DFT results

Within DFT-PBE, NiCu2 (space group I4/mmm) ((001)-plane biaxial strain: -0.8%) is found to have a volume of 11.5 Å³/atom.